Simulation summary

Formula & Space group & System & Functional & Remark & Result \\
\hline
trigonal InPdSn$_{2}$ & P$\bar{3}$m1, no. 164 & - & DFT-PBEsol & - & density of states within about 0.2 eV of the Fermi energy 0.407 states/eV per atom; average Fermi velocity 7.312 10⁵ m/s \\
rhombohedral CoPd (10$\bar{1}$0) surface & R$\bar{3}$m, no. 166 & 3.8 Å thick film & DFT-PBEsol & - & density of states within about 0.2 eV of the Fermi energy 1.421 states/eV per atom; spin polarisation of the electronic states near the Fermi level -78.45 %; largest atomic spin magnetic moment 2.111 μ_B \\
tetragonal Ge$_{2}$IrNiRu$_{2}$ (001) surface & P$\bar{4}$m2, no. 115 & 6.2 Å thick film & DFT-PBE & - & density of states within about 0.2 eV of the Fermi energy 1.419 states/eV per atom \\
FeCo2Pt3 & C2/m & - & DFT-PBE & - & density of states within about 0.2 eV of the Fermi energy 1.086 states/eV per atom; spin polarisation of the electronic states near the Fermi level -63.85 %; largest atomic spin magnetic moment 3.030 μ_B \\
Au$_{3}$Pd & - & (111)-cut slab, thickness ≈ 9 Å, Cu substituted for the outermost Au & vdW-DF-cx & doubtful & density of states within about 0.2 eV of the Fermi energy 0.339 states/eV per atom \\
Z phase (CrNNb) & - & (100) surface, 7.6 Å thick film & RPBE & doubtful & density of states within about 0.2 eV of the Fermi energy 0.847 states/eV per atom \\
trigonal Al$_{2}$Si$_{2}$Sr & P$\bar{3}$m1, no. 164 & - & DFT-PBE & - & density of states within about 0.2 eV of the Fermi energy 0.130 states/eV per atom \\
cubic InPd (110) surface & Pm$\bar{3}$m, no. 221 & 13.8 Å thick film & BLYP & - & density of states within about 0.2 eV of the Fermi energy 0.420 states/eV per atom \\
TaNbN2 & P-6m2 & (11-20) surface, 8.8 Å film & DFT (LDA) & - & density of states within about 0.2 eV of the Fermi energy 0.536 states/eV per atom \\
rutile O$_{2}$V (001) surface & - & 5.6 Å thick film & DFT-PBEsol & - & density of states within about 0.2 eV of the Fermi energy 0.500 states/eV per atom; spin polarisation of the electronic states near the Fermi level 93.38 %; largest atomic spin magnetic moment 1.099 μ_B \\
orthorhombic GeRh (001) surface & Pnma, no. 62 & 6.5 Å thick film & DFT-PBE & doubtful & density of states within about 0.2 eV of the Fermi energy 0.337 states/eV per atom \\
cubic MoNiSi (110) surface & F$\bar{4}$3m, no. 216 & 9.9 Å thick film & DFT-PBE & - & density of states within about 0.2 eV of the Fermi energy 1.092 states/eV per atom; spin polarisation of the electronic states near the Fermi level 42.67 %; largest atomic spin magnetic moment 0.883 μ_B \\